1. SrBi₂O₆ (space group No. 162), substitutional Se on the O site (SeO), 1 in every 18 substituted: DFT (r2SCAN) substitutional energy 2.30 eV
2. Pt₂Bi₃Te (space group No. 147), substitutional Br on the Te site (BrTe), 1 in every 6 substituted: BEEF-vdW substitutional energy 0.54 eV
3. beta-nickel monoaluminide, substitutional W on the Al site (WAl), 1 in every 16 substituted: DFT-LDA (remark: doubtful: it includes the strain energy of another functional's geometry) substitutional energy 2.45 eV
4. chalcopyrite cadmium germanium arsenide, substitutional Ir on the Ge site (IrGe), 1 in every 8 substituted: hybrid DFT (HSE06) (remark: doubtful: it includes the strain energy of another functional's geometry) substitutional energy 1.23 eV
5. In6GaBi (space group P4/mmm), Pb substituting for In (next to 4 Ga and 8 In), 1 in 24: r2SCAN+SOC (remark: doubtful) substitutional energy 0.21 eV
6. LaRh₃ (space group No. 12), substitutional Pt on the Rh site (PtRh) (site 3 of 3), 1 in every 27 substituted: rev-vdW-DF2 (remark: doubtful: it includes the strain energy of another functional's geometry) substitutional energy -0.75 eV
7. Hf₆CoP₂ (space group No. 157), substitutional Nb on the Hf site (NbHf) (14-fold site), 1 in every 18 substituted: PET-OMAD-S (machine-learned potential) substitutional energy 0.09 eV
8. TaMoN (space group No. 129), substitutional vanadium on the Ta site, 1 in every 8 substituted: hybrid DFT (HSE06) substitutional energy 0.55 eV
9. HfZrCr₄ (space group No. 216), substitutional Ti on the Hf site (TiHf), 1 in every 4 substituted: DFT (PBEsol) substitutional energy 0.08 eV
10. hcp ruthenium (space group No. 194), substitutional Sb (SbRu), 1 in every 36 substituted: DFT (PBEsol) substitutional energy 0.93 eV
11. B₅P₂AsSb₂ (space group No. 160), substitutional Bi on the Sb site (BiSb) (site 2 of 2), 1 in every 6 substituted: DFT (r2SCAN) substitutional energy 1.28 eV
12. HfCrAs (space group P31m), Fe substituting for Cr, 1 in 9: DFT (PBEsol) substitutional energy -0.37 eV
13. Cd₄S₃Se (space group No. 115), substitutional In on the Cd site (InCd) (next to 2 S and 2 Se), 1 in every 16 substituted: BLYP (remark: doubtful: it includes the strain energy of another functional's geometry) substitutional energy 0.52 eV
14. Ti₃Hf₂C₂N₃ (space group No. 5), substitutional Ge on the C site (GeC) (next to 2 Hf and 4 Ti), 1 in every 10 substituted: MACE-MPA-0 (machine-learned potential) substitutional energy 3.95 eV
15. InGa₂As₃ (space group No. 1), substitutional Sn on the In site (SnIn), 1 in every 6 substituted: PET-OMat-S (machine-learned potential) substitutional energy 0.49 eV
16. AgTaCl₆ (space group No. 148), substitutional Au on the Ag site (AuAg), 1 in every 4 substituted: N12 substitutional energy 1.36 eV